We ran HSE06 on the (11-20) surface of SnSi3 in P3m1 (12.2 Å film, hydrogen-capped) and found that its computed Eg^dir is 1.944 eV.
When Cr3Si in Pm-3n is calculated with PBEsol, the density of states N(E) averaged over approximately EF ± 0.4 eV is 0.675 states/eV per atom.
We ran PBEsol on L12 Ni₃Mn(111) surface (d_slab = 6.2 Å) (remark: doubtful: it includes the strain energy of another functional's geometry) and found that its E_surf is 2.8 J/m2.
We ran PBEsol on Li4RhH4 in I4/m and found that its ΔHf is -0.4 eV/atom.